DFT results

B6NAs5 (space group Pmm2) by GGA-PBEsol (remark: without LO-TO splitting) -> highest-frequency Γ mode without LO–TO splitting 902 cm-1